* cubic nickel monoaluminide (110) on top of orthorhombic lanthanum yttrium oxide (001): r2SCAN+rVV10 (remark: this method failed a lab check: work of separation) interface separation energy 1.50 J/m^2
* Amm2 KNbO3(010) on Pnma YScO3(001): r2SCAN+rVV10 interface separation energy 2.57 J/m^2, minimum atom–atom distance between film and substrate 2.06 Å, interface dipole potential 0.380 eV
* Pnma CaZrO3(001) on F-43m BAs(110): r2SCAN+rVV10 interface separation energy 1.57 J/m^2, minimum atom–atom distance between film and substrate 1.45 Å, interface dipole potential -2.94 eV
* P-6m2 GaSe(0001) on P-3m1 MgBr2(0001): r2SCAN+rVV10 interface separation energy 0.220 J/m^2, minimum atom–atom distance between film and substrate 3.94 Å, interface dipole potential 0.113 eV